Calculated properties

Within r2SCAN meta-GGA, silver copper aluminum selenide (AgCuAl2Se4) in I-4 is found to have a m_h* (harmonic average over directions) of 0.568 m_0.
Within MACE-MPA-0 (machine-learned potential), Cs4RbAgO2Te in P4/mmm is found to have a C44 of 5.83 GPa, a highest phonon frequency at q = 0 for the cell used in the calculation of 474.4 cm⁻¹, a formation energy referenced to the P4/mmm phases of Cs5AgO2Te and Rb5AgO2Te of 11.91 meV atom⁻¹, a Poisson's ratio from the Hill-averaged bulk and shear moduli of 0.318, an isotropic aggregate V_P of 2.668 km/s and a transverse elastic wave velocity in the polycrystal of 1.379 km/s.
AlBP2 in Pmn21 (under uniaxial strain of +2.25% in the [100] direction) was studied in PET-OMat-S (machine-learned potential), where its elastic strain energy equals 4.464 meV atom⁻¹ and its uniaxial stress (+ tensile, − compressive) equals 3.956 GPa.
Within DD-RSH-CAM, calcium tungstate in P2/c ((100) plane strained biaxially by +1.6%, remaining dimensions unchanged) is found to have a calculated smallest valence-to-conduction band gap at the same k-point of 6.634 eV.
Zn5S2SeTe2 in R3m was studied in Stillinger-Weber (force field), where its C44 equals 27.28 GPa, its Poisson's ratio from the Hill-averaged bulk and shear moduli equals 0.335, its isotropic aggregate V_P equals 5.324 km/s, its transverse elastic wave velocity in the polycrystal equals 2.652 km/s and its θ_D from the mean sound velocity equals 307.4 K.
Within GGA-PBEsol, MoCo in P4/mmm (-1% biaxial strain in the (001) plane) is found to have a volume of 12.4 Å³ per atom.
the Fe-Cu compound FeCu3 in P4/mmm was studied in EAM (force field) (remark: doubtful), where its Voigt–Reuss–Hill shear modulus equals 40.49 GPa, its Young's modulus E in the Hill approximation equals 110.0 GPa and its Poisson's ratio from the Hill-averaged bulk and shear moduli equals 0.359.
barium palladium gold phosphide (Ba2PdAuP2) in P-6m2 (under 4 GPa pressure) was studied in r2SCAN meta-GGA, where its volume equals 23.8 Å³ per atom.
Within GGA-PBEsol, In2K2As2O in C2/m is found to have a θ_D from the mean sound velocity of 222.9 K.
K2B2ZrO6 in R-3m was studied in DFT-LDA (remark: doubtful: it includes the strain energy of another functional's geometry), where its formation energy equals -2.94 eV per atom.
LaFBrI in R3m was studied in rVV10 (remark: doubtful), where its m_h* (harmonic average over directions) equals 0.858 m_0.
Within rMS-RPBEl, BiRa4P3H4 in R3m is found to have a formation energy of -0.57 eV per atom.
the La-Pd-Pt compound LaPd4Pt in Cmmm was studied in r²SCAN+SOC, where its calculated E_g equals 0.00 eV.
Within r2SCAN meta-GGA, the Mn-Sn-Ni compound MnSnNi10 in C2/m is found to have a lowest optical phonon frequency at Γ (imaginary shown as negative) of 101.6 cm⁻¹.
Within SevenNet-l3i5 (machine-learned potential), calcium rhodium nickel silicide (CaRhNiSi2) in I-4m2 (under uniaxial strain of -1.2% in the [110] direction) is found to have a lowest optical phonon frequency at Γ (imaginary shown as negative) of 144.0 cm⁻¹.
ordered Mg0.25Zn0.75S0.75Te0.25 in P3m1 was studied in r²SCAN+rVV10, where its calculated E_g equals 1.00 eV.
LiPF6 in Fm-3m was studied in GGA-PBEsol, where its static ε_r equals 5.3.
the Ru-Ga compound Ru2Ga3 in I4/mmm was studied in DFT-LDA (remark: doubtful), where its density of states within about 0.2 eV of the Fermi energy equals 0.421 states/eV per atom.
Within WC, KCdP in P-6m2 is found to have a formation energy of -0.34 eV per atom.
ordered Mg0.2Hg0.8S0.2Te0.8 in Imm2 (under uniaxial strain of -3% in the [001] direction) was studied in N12, where its elastic strain energy equals 1.976 meV atom⁻¹ and its uniaxial stress (+ tensile, − compressive) equals -0.600 GPa.
ordered Mg0.5Cd0.25Zn0.25O in P3m1 was studied in PET-OMat-S (machine-learned potential), where its volume equals 13.4 Å³ per atom.
Within HISS+SOC, ordered PbHf0.5Ti0.5O3 in Imm2 (under 12 GPa pressure) is found to have a calculated E_g of 3.35 eV.
Within DFT-LDA, nickel pyroarsenate in C2/m (under 15 GPa pressure) is found to have a calculated E_g of 0.45 eV.
Within r2SCAN meta-GGA, Sc5FeSe6 in P-31m (remark: not the ground state) is found to have a magnetic moment of 0.19 Bohr magnetons per atom.